Simulation summary

Q: What does HISS give for 8H-ZnS (biaxially strained by -3.6% in the (10-10) plane)?
A: The wavenumber of the lowest-lying optical phonon at the Brillouin zone centre (negative if imaginary) is 32.77 cm-1.

Q: What does r²SCAN give for NbZr3 in Pmm2 (constrained to the HfZr3 lattice)?
A: The calculated VBM–CBM gap is 0.00 eV.

Task: estimate the r²SCAN result for La2NiP2 in I4/mmm (under biaxial strain of +3% in the (100) plane, other dimensions fixed).
Answer: average nearest-neighbor distance ⟨d_NN⟩ 2.465 Å, shortest La nearest-neighbour distance 2.925 Å and longest La–neighbour distance in the first coordination sphere 3.030 Å

Task: estimate the r²SCAN result for ZnHfO3 in R3c (constrained to the ZnGeO3 lattice).
Answer: average nearest-neighbor distance ⟨d_NN⟩ 1.894 Å and mean distance between the hafnium site and the 6 closest atoms 2.009 Å